First-principles data

unpassivated silicon (100) in the p(2×2) tilted-dimer structure, O atom (in C3H9OSi; bonded to Si, and to Si of the surface) of reacted SiMe3(OMe) (split into C3H9OSi (on Si) and CH3 (on Si)), coverage = 0.85/nm2 by PBEsol ΔSCF on r2SCAN+rVV10 geometries (remark: its lab check passed, but had no case like this; other products may be lower) -> core-level O 1s binding energy (from the vacuum level of the adsorbate-free surface, calibrated to one measured line) 536.36 eV
a-Al$_2$O$_3$ (7.2 OH/nm²), reaction Ru(PhEt)(Et-chd) → Ru(PhEt)* + Et-chd (Ru(PhEt)(Et-chd) = (1-ethyl-1,4-cyclohexadiene)(ethylbenzene)ruthenium), 1.11 nm² supercell, gas pressure 10 Pa by transition-state theory on HSE06-D3(BJ)//r2SCAN+rVV10 (remark: r2SCAN+rVV10 missed its lab check on sticking probabilities; a lower path may exist; an upper limit; from a constrained structure, not a true saddle; one patch of a glass that a learned potential made; the slab has a lower form; with estimated vibrations) -> log10 of the net rate per site in s⁻¹, ignoring competing reactions (150 °C) -18.9, log10 of the net rate per site in s⁻¹, ignoring competing reactions (250 °C) -15.1, log10 of the net rate per site in s⁻¹, ignoring competing reactions (350 °C) -13.0, log10 of the net rate per site in s⁻¹, ignoring competing reactions (450 °C) -11.5
cleavage of the Si–N bond of the silicon nitride cluster model SiF$_3$-NHSiH$_3$ by NH$_3$ in aqueous solution, extra explicit waters: 3, etchant: 1 M, mechanism: associative by ωB97M-V/SMD//B3LYP-D4 (remark: this method missed its lab check) -> electronic energy of the reactant complex relative to the separated reactants -20.9 kJ/mol, electronic energy of the first intermediate relative to the separated reactants (adduct) -113.1 kJ/mol, electronic energy of the second transition state relative to the separated reactants (H transfer) -58.3 kJ/mol, electronic energy of the second intermediate relative to the separated reactants (adduct) -86.2 kJ/mol, electronic energy of the third transition state relative to the separated reactants (Si-N forms) -57.2 kJ/mol, electronic energy of the third intermediate relative to the separated reactants (adduct) -122.0 kJ/mol
CH$_2$OH* on Al/Rh-terminated RhAl(110) by rev-vdW-DF2 (remark: this method missed its lab check) -> formation energy (against CH4(g), H2O(g) and H2(g)) 0.99 eV
gas-phase reaction ZnHEt → ZnH2 + C2H4 by CCSD(T)//PBE0-D3(BJ) (remark: not checked against measurements) -> activation enthalpy at 298 K (one step) 183.0 kJ/mol
HfB$_2$ (hafnium diboride) (P6/mmm), ruthenium interstitial by RPBE on r2SCAN geometries (remark: not checked against measurements; may not be converged with the cell's size; it pushes an atom of B off its site) -> solution energy (against bulk Ru) 9.07 eV
F⁻ attack on a Si(OH)$_3$-OSiH$_3$ cluster representing SiO$_2$ with Si–O bond rupture in aqueous medium, extra explicit waters: 4, etchant: 1 M, mechanism: associative by B3LYP-D4/C-PCM (remark: this method missed its lab check) -> Gibbs energy rise at 25 °C (between the two points that set ωB97M-V's barrier) 68.7 kJ/mol
Sb-substituted SnO$_2$ (P42/mnm, 2.08% of the Sn sublattice, dopant concentration 5.7×10²⁰ cm⁻³), neutral dopants arranged periodically, fixed undoped r2SCAN cell, without spin-orbit interaction by r2SCAN meta-GGA (remark: the same calculation in HSE06 missed its lab check) -> optical effective mass along c (undoped host with as many electrons in rigid bands) 0.303 m_e, optical effective mass perpendicular to c (undoped host with as many electrons in rigid bands) 0.369 m_e
gaseous TiCp⁻, triplet, anion of: (cyclopentadienyl)titanium by ωB97X-D3(BJ) (remark: a ground state's spin is unsure) -> shortest Ti-C distance (center to ligand) 2.424 Å, longest Ti-C distance (center to ligand) 2.493 Å
aqueous equilibrium [TeCl(OH)3(H2O)2] + Cl⁻ + H⁺ ⇌ [TeCl2(OH)2(H2O)] + 2 H2O by PBE0-D3(BJ)/SMD//B3LYP-D4 with 12 explicit outer waters (remark: not checked against measurements, and ωB97M-V/SMD's mean absolute error on binding constants is 1.8 log units) -> log10 of the equilibrium constant at 25 °C -3.3
O-site F in amorphous In-Zn mixed oxide ([In]:[Zn] = 2:1), charge -1, as a fluoride ion, with two electrons trapped near it, with F bonded to Zn at 2.01 Å, In at 2.21 Å by r2SCAN meta-GGA (remark: a learned potential made the glass; the ion has left its site, so it's more like an interstitial near a neutral vacancy; in a larger cell the conduction band may take its electrons) -> highest harmonic wavenumber of the defect's atoms, with the host held 351 cm-1, Bader charge of that F -0.81 e
gas-phase reaction NiBr2 + H2 → NiHBr + HBr by transition-state theory on r2SCAN-D4//PBE0-D3(BJ) (remark: not checked against measurements; the saddle lies below the separated products; the program warned about an electronic state; oxidative addition wasn't searched) -> log10 of the rate per molecule in s⁻¹ under 100 Pa of the co-reactant (200 °C) -8.8, log10 of the rate per molecule in s⁻¹ under 100 Pa of the co-reactant (300 °C) -5.7, log10 of the rate per molecule in s⁻¹ under 100 Pa of the co-reactant (400 °C) -3.5
CH$_2$C(C)CH(ads) → CH$_2$CC(ads) + CH(ads) on RuAl(100) with Al termination by harmonic transition-state theory on RPBE//rev-vdW-DF2 -> log10 of the forward rate constant in s⁻¹ (200 °C) 1.3, log10 of the forward rate constant in s⁻¹ (300 °C) 3.5, log10 of the forward rate constant in s⁻¹ (400 °C) 5.1, log10 of the backward rate constant in s⁻¹ (300 °C, per site at unit coverages) 2.9
amorphous In-Ga-Zn oxide (In:Ga:Zn = 1:1:4), O atom (of those within 4 Å) whose 1s level changes most at interstitial H (charge -1) by r2SCAN ΔSCF (remark: not checked against measurements; a learned potential made the glass; some sites include a lasting rearrangement of the glass; most sites probably have a lower form) -> scatter (1σ) of the core-level O 1s binding-energy shift (over 16 sites) 0.55 eV
an extra La atom in amorphous silicon oxycarbide with 9% C and no H, charge +1, mean over cells by r2SCAN meta-GGA (remark: not checked against measurements; the glass is a bond-switching model; an electronic state is unsure; a lower path may be missing; charge or spin leaves the guest in some cells) -> barrier to migrate 10 Å from its lowest site 3.30 eV
wurtzite AlN (P63mc), interstitial H next to interstitial H, in its lowest form at each charge by r2SCAN meta-GGA (remark: the pair may not be bound; not checked against measurements) -> transition level above valence band (+2/0) 1.68 eV, pressure coefficient of the transition level's height above the valence band (+2/0) -15 meV/GPa, pressure coefficient of the transition level's depth below the conduction band (+2/0) 57 meV/GPa
(0001) surface of wurtzite CoO bearing 5.7 bridging OH groups per square nanometre, representing cobalt native oxide, reaction OH* + Hacac → acac* + H2O (Hacac = acetylacetone (enol)), 1.40 nm² supercell, gas pressure 10 Pa by transition-state theory on r2SCAN+rVV10 (remark: this method missed its lab check on sticking probabilities) -> log10 of the net rate per site in s⁻¹, ignoring competing reactions (150 °C) 4.4, log10 of the net rate per site in s⁻¹, ignoring competing reactions (250 °C) 4.3, log10 of the net rate per site in s⁻¹, ignoring competing reactions (350 °C) 4.2, log10 of the net rate per site in s⁻¹, ignoring competing reactions (450 °C) 3.9
Ru(0001) with 1 ML of H in fcc sites, reacted COS (turned into CHOS (with H from the slab, on Ru)), coverage = 0.99/nm2 by r2SCAN on r2SCAN+rVV10 geometries (remark: other products may be lower) -> work function with the adsorbate 5.14 eV
hydroxylated m-HfO$_2$($\bar{1}$11) with 2.3 terminal and 2.3 bridging OH groups per nm², band of the symmetric C-H stretch of CH3 bonded to O (3 modes per cell) at the reacting site after the step O-H* + Hf(OMe)4 → O-Hf(OMe)3* + MeOH, lateral cell size 1.3 nm² by r2SCAN+rVV10 (remark: such values missed their lab check in r2SCAN+rVV10; the product may have lower forms) -> harmonic wavenumber of the band's lowest mode 2971 cm-1, harmonic wavenumber of the band's highest mode 2995 cm-1, harmonic wavenumber (as seen by a field normal to the surface) 2978 cm-1
parallel-stacked bilayer MoSe$_2$ along the AbA BcB → AbA CaC sliding path, biaxial strain ε = -2%, site order: bottom to top, uppercase = anion by DFT-LDA (remark: not checked against measurements; the LDA lacks long-range dispersion) -> interlayer binding energy 12.59 meV/Å²
*SiH$_2$N(CH$_3$)$_2$ → *N(CH$_3$)$_2$ + *SiH$_2$ on the Si-terminated (112) facet of tetragonal-phase MoSi$_2$ by harmonic transition-state theory on optB88-vdW//rev-vdW-DF2 (remark: the same calculation in rev-vdW-DF2 missed its lab check on barriers) -> log10 of the forward rate constant in s⁻¹ (200 °C) 8.9, log10 of the forward rate constant in s⁻¹ (300 °C) 9.6, log10 of the forward rate constant in s⁻¹ (400 °C) 10.1, log10 of the backward rate constant in s⁻¹ (300 °C, per site at unit coverages) 8.3
SiMe3(NEt2) adsorbed on amorphous SiO2 with 4.1 Si-CH3 per nm², coverage 0.69 per nm², intact by r2SCAN+rVV10 (remark: one small patch, and a learned potential made the glass) -> deformation energy of the surface 0.03 eV, deformation energy of the adsorbate 0.03 eV, interaction energy of the deformed adsorbate and surface -0.67 eV, nonlocal dispersion term of the adsorption energy -0.55 eV
gaseous GaMe(NHtBu)⁻, singlet, anion of: (tert-butylamido)(methyl)gallium by ωB97X-D3(BJ) -> Ga-C distance (center to ligand) 2.093 Å, Ga-N distance 1.951 Å, C-Ga-N angle 93 degrees
transition-state structure for H diffusing into PtSi(011) (Si termination), axes b < a < c, 1.3 H atoms/nm², between its most stable site up to 2.37 Å deep and that 2.37 to 4.73 Å deep by rev-vdW-DF2 -> height of H above the clean surface's top atoms -4.42 Å, distance from H to the nearest Pt 1.75 Å, distance from H to the nearest Si 1.76 Å, Bader charge of H -0.25 e